Computed values

* AlN(0001) with three of every four top Al atoms bonded to NH₂ and the fourth to NH₃, recoil ejection of H from the surface, single trajectory, topmost H bonded to 1 surface N atom and given 5.737 eV of kinetic energy along the outward normal, 1.00 nm² supercell, T = 0 K: r2SCAN molecular dynamics site-projected magnetic moment of the H (atomic spheres) at 1.71 fs 0.00 μB, site-projected magnetic moment of the H (atomic spheres) at 3.93 fs 0.00 μB, site-projected magnetic moment of the H (atomic spheres) at 7.95 fs 0.31 μB, site-projected magnetic moment of the H (atomic spheres) at 14.23 fs 0.36 μB, site-projected magnetic moment of the H (atomic spheres) at 21.11 fs 0.38 μB, site-projected magnetic moment of the H (atomic spheres) at 28.25 fs 0.38 μB